monoclinic InGaZnO4 [No. 10], (Al_Zn–O_i) defect complex, ordered cations, ground-state configuration in each charge state by HSE06 (remark: not checked against measurements) => (+1/-1) charge transition level above the VBM at -1.5% hydrostatic volume change 1.969 eV, (+1/-1) charge transition level above the VBM at +1.5% hydrostatic volume change 2.041 eV, CTL (+1/-1) referenced to the valence band edge, -2% in-plane biaxial strain on (001) 2.281 eV, CTL (+1/-1) referenced to the valence band edge, +2% in-plane biaxial strain on (001) 1.719 eV, ε(+1/-1) − E_VBM under [100] uniaxial stress at -1% strain 2.061 eV
isolated Zr atom on defective free-standing ML 1H-MoS2 (one V_S, upper S sublayer), landing site when arriving from above by r²SCAN+rVV10 => Bader charge on the Zr atom 1.37 e, Hirshfeld spin population of Zr, N↑ − N↓ 0.00 Bohr magnetons, total magnetization 0 Bohr magnetons, nearest-neighbor Zr–Mo distance 2.72 Å
H-terminated Ge(111) (one H per surface Ge atom), etch step (*Ge)3GeH + HBr(g) → (*Ge)3GeBr + H2(g) (HBr replacing H), in-plane cell area of 1.25 nm² by HSE06-D3(BJ)//r²SCAN+rVV10 with a CCSD(T) cluster correction (remark: r2SCAN+rVV10 missed its lab check on barriers) => reaction barrier measured from the adsorbed initial state 1.33 eV, energy of the transition state with respect to the infinitely separated reactants 1.18 eV, E(TS) − E(adsorbed products) 2.11 eV, overall barrier height (greatest energy of any state above any preceding one, desorption steps included) 1.33 eV
Pca2₁ Hf0.5Zr0.5O2 with 25% Ce on the cation sites, no applied stress, random alloy modelled by one Hf12Zr12Ce8O64 SQS, single-domain, axis convention: 1 the longest axis, 3 parallel to P on the fluorite-referenced branch by r²SCAN+rVV10 (remark: not checked against measurements) => stiffness tensor element c44 77 GPa, stiffness tensor element c55 70 GPa, stiffness tensor element c66 99 GPa